DFT results

[GGA-PBEsol] RbMgSbBr6 (11-20) surface in P312, 14.1-Å-thick slab: E_surf = 0.15 J/m²
[HSE] LaAu2GaSi (100) surface in P4/nmm, 4.3-Å-thick slab (remark: doubtful: it includes the strain energy of another functional's geometry): E_surf = 1.18 J/m²
[r2SCAN+D3(BJ)-ATM] SrP4 in P2_1/c, neutral P-site vacancy (VP) (4-fold site), cell size N_atoms = 30: net spin magnetic moment per cell = 1 μ_B, maximum local spin moment = 0.236 μ_B
[optB88-vdW] Au8Sb in I4/mmm, (110) surface, 12.6 Å film (remark: doubtful: it includes the strain energy of another functional's geometry): E_surf = 1.21 J/m²
[r2SCAN+rVV10] VPt6Pd in P4/mmm: electronic density of states near the Fermi level (within about 0.4 eV) = 1.007 states/eV per atom
[DFT-LDA] Y6MnAs2 (10-10) surface in P-62m, 20.2-Å-thick slab: electronic density of states near the Fermi level (within about 0.2 eV) = 1.101 states/eV per atom, near-E_F spin polarization = 7.53 %, maximum local spin moment = 2.016 μ_B
[GGA-PBEsol] Cs2InBr5 in P4/mmm: V/N = 39.8 Å³/atom
[vdW-DF-cx] MgZr2Mo in P4/mmm: electronic density of states near the Fermi level (within about 0.2 eV) = 0.972 states/eV per atom, average v_F = 3.172 10⁵ m/s
[r²SCAN] KCuC2 in P4_2/mmc, neutral C-site vacancy (VC), cell size N_atoms = 32: average nearest-neighbor outward relaxation at the defect site = -0.604 Å, maximum host-atom displacement Δr_max = 0.604 Å
[GGA-PBEsol] BaCo2Ga5 (010) surface in Immm, 6.9-Å-thick slab: computed electronic band gap = 0.00 eV
[HSE] dinickel boride in I4/mcm, Sb substituting for Ni (SbNi), site fraction 1/16: substitution energy = 1.46 eV
[DFT-LDA] UCu2P2 (11-20) surface in P-3m1, 5.8-Å-thick slab: electronic density of states near the Fermi level (within about 0.2 eV) = 1.328 states/eV per atom, near-E_F spin polarization = 94.47 %, maximum local spin moment = 1.980 μ_B
[rev-vdW-DF2] Sb2Ga2STe5 in Cm: V/N = 29.0 Å³/atom
[evGW@r2SCAN] Sr3CaIrO6 in R-3c, Cl substituting for O (ClO), site fraction 1/24: computed largest spacing between adjacent energy levels near the Fermi level = 2.102 eV
[r²SCAN] CsZnAs (010) surface in C2/m, 8.3-Å-thick slab: E_surf = 0.44 J/m²
[r²SCAN] Rh2Co, (0001) film, about 13 Å thick ({111} on the underlying cubic axes), with Ir for the outermost Rh: electronic density of states near the Fermi level (within about 0.2 eV) = 0.996 states/eV per atom, near-E_F spin polarization = -15.18 %, maximum local spin moment = 2.059 μ_B